compound & system & theory & remark & result \\
\hline
amorphous SiO2 with 4.1 OH per nm² & reaction O-H* + Ru(cymene)(chd) → O-Ru(chd)(cymene·H)* (Ru(cymene)(chd) = (1,3-cyclohexadiene)(p-cymene)ruthenium) at a full inhibitor layer of bis(dimethylamino)dimethylsilane (bound by SiMe2(NMe2)2 + H* → SiC4H12N* + C2H7N; 2.1 per nm²), less one molecule per cell,, 1.45 nm² cell & r2SCAN+rVV10 & one patch of a glass that a learned potential made; the reference layer relaxed to a lower form; the slab has a lower form & H–C distance between the reacting atoms in the transition state 1.32 angstrom; Ru–O distance between the reacting atoms in the transition state 3.76 angstrom; O–H distance between the reacting atoms in the transition state 1.41 angstrom; Ru–C distance between the reacting atoms in the transition state 2.43 angstrom \\
MIM structure with a monoclinic HfO$_{2}$(010) dielectric and TiN(001) electrodes & O atom (bonded to 1 Ti at 2.25 Å and 4 Hf at 2.27 to 2.50 Å; 2.2 Å into the monoclinic HfO2(010) from the electrode's outer plane) in a stack & PBEsol ΔSCF on r2SCAN geometries & atoms' shifts narrowly missed their lab check; one small model of the interface; the stack has a lower, rebuilt form; the oxide's binding energies are probably too high & O 1s binding energy relative to the Fermi level, calibrated to one measured line 531.46 eV \\
reaction Al(CH3)2(Cp)* → Al(CH3)2* + (Cp)* on Al/Ni-terminated NiAl(110) & - & r2SCAN+rVV10//rev-vdW-DF2 & the same calculation in rev-vdW-DF2 missed its lab check; no saddle was found on the path & energy barrier of the proposed pathway from the adsorbed reactant 0.10 eV; E$_{max}$(proposed path) − E(gas-phase reactant) -1.54 eV \\
pair of neutral Tc and I atoms in vacuum & energetically most favorable electronic state identified & scalar-relativistic r2SCAN & - & energy difference ΔE between the second-lowest and lowest electronic configurations found at a separation of 0.45 Å 0.78 eV; energy difference ΔE between the second-lowest and lowest electronic configurations found at a separation of 0.6 Å 0.89 eV; energy difference ΔE between the second-lowest and lowest electronic configurations found at a separation of 0.7 Å 0.17 eV; energy difference ΔE between the second-lowest and lowest electronic configurations found at a separation of 0.9 Å 0.50 eV; energy difference ΔE between the second-lowest and lowest electronic configurations found at a separation of 1 Å 0.34 eV; energy difference ΔE between the second-lowest and lowest electronic configurations found at a separation of 1.1 Å 0.10 eV \\
SiI$_{4}$ adsorbed on CoSi(100) exposing both Co and Si atoms & - & optB88-vdW//rev-vdW-DF2 & the same calculation in rev-vdW-DF2 missed its lab check on binding energies; an adsorbate has partly split & ΔG$_{ads}$ (harmonic approximation, 200 °C, 10 Pa) -2.18 eV; ΔG$_{ads}$ (harmonic approximation, 300 °C, 10 Pa) -1.92 eV; ΔG$_{ads}$ (harmonic approximation, 400 °C, 10 Pa) -1.67 eV \\
clean Mo(110) & C atom (in C2H6Al; bonded to 3 H and Al) of reacted AlMe2Cl (split into C2H6Al (on Mo) and Cl (on Mo)), θ = 0.89 nm⁻² & PBEsol ΔSCF on r2SCAN+rVV10 geometries & its lab check passed, but had no case like this; other products may be lower & C 1s binding energy (referenced to the Fermi level, calibrated to one measured line) 283.36 eV \\
TiO$_{2}$/SnO$_{2}$ superlattice (rutile phase, (001) stacking) & 2/2 cation-plane stacking, stress-free, P-421m symmetry, parent rutile axes (a ≤ b) & PBEsol on r2SCAN+rVV10 geometries & this method missed its lab check & electronic dielectric constant along a 5.80; ion-clamped dielectric constant along b 5.80; cc component of the high-frequency dielectric tensor ε$_{∞}$ 6.37 \\
amorphous Ga-Zn-O with Ga:Zn = 1:1 & O atom (neighbours Ga at 1.90 Å (which has 4 O), Zn at 1.97 Å (3 O), Zn at 2.05 Å (4 O), Zn at 2.13 Å (4 O); 3.48 Å from the defect) at interstitial H (charge -1; as H on metal; nearest metals Zn at 1.7 Å, Zn at 1.9 Å, Zn at 2.3 Å, Zn at 2.8 Å and Zn at 3.0 Å) & DFT-r2SCAN & such values missed their lab check; a learned potential made the glass; usually not the lowest form at this charge; includes a lasting rearrangement of the glass & ¹⁷O quadrupole coupling constant (C_Q) 2.00 MHz; η$_{Q}$ 0.64 \\